Calculated properties

r2SCAN meta-GGA gives Ti3Co2Al3 [P-62m] an energy of formation of -0.45 eV per atom.
Measurements on MgCd3 (P63/mmc) find a formation enthalpy of -0.0538 eV/atom (298 K). r2SCAN meta-GGA predicts that D019 Mg0.25Cd0.75 has an energy of formation of -0.06 eV per atom.
r2SCAN meta-GGA gives Ta2FeRh9 [P4/mmm] an energy of formation of -0.46 eV per atom.
r2SCAN meta-GGA predicts that HfZr4C4 [I4/m] has an energy of formation of -0.94 eV per atom.
r2SCAN meta-GGA gives Sr2Rh3PdGa4 [P-4m2] an energy of formation of -0.74 eV per atom.
r2SCAN+rVV10 predicts that C8H10FeN4O6S2 [P-1] has an energy of formation of -0.55 eV per atom.
r2SCAN+rVV10 predicts that CsAs4O6Br [P6/mmm] has an energy of formation of -1.46 eV per atom.
r2SCAN meta-GGA predicts that Zr2Cu3Ga [Fmmm] has an energy of formation of -0.29 eV per atom.
r2SCAN+U predicts that Ca2DyUO6 [R3] has an energy of formation of -3.61 eV per atom.
r2SCAN meta-GGA gives K3Sc2InO6 [C2/m] an energy of formation of -2.60 eV per atom.
r2SCAN+rVV10 predicts that CsScP2Se3S4 [C2] has an energy of formation of -0.92 eV per atom.
r2SCAN+rVV10 gives AgMgTe2 [Amm2] an energy of formation of -0.45 eV per atom.
r2SCAN meta-GGA predicts that La2NiSn4 [Amm2] has an energy of formation of -0.71 eV per atom.
r2SCAN+U gives Na5V7O14 [P1] an energy of formation of -2.38 eV per atom.
r2SCAN meta-GGA predicts that KTl2PdF6 [P21/c] has an energy of formation of -2.02 eV per atom.
r2SCAN meta-GGA gives YCuSn [P63/mmc] an energy of formation of -0.63 eV per atom.
r2SCAN+U predicts that KBe2CrF8 [R-3] has an energy of formation of -3.30 eV per atom.
r2SCAN meta-GGA gives MnPd6Cu [P4/mmm] an energy of formation of -0.21 eV per atom.
r2SCAN meta-GGA predicts that Sc6Ni5Ge [Cmmm] has an energy of formation of -0.51 eV per atom.
r2SCAN meta-GGA gives Sr2PtScO6 [Fm-3m] an energy of formation of -2.51 eV per atom.
r2SCAN meta-GGA gives BaCu3Zn2 [Cmcm] an energy of formation of -0.14 eV per atom.
r2SCAN+rVV10 gives Fr2NaYCl6 [Fm-3m] an energy of formation of -2.52 eV per atom.
r2SCAN meta-GGA predicts that Mg6IrCu5 [Cmmm] has an energy of formation of -0.12 eV per atom.
r2SCAN meta-GGA predicts that CaGa4S7 [Pmn21] has an energy of formation of -1.06 eV per atom.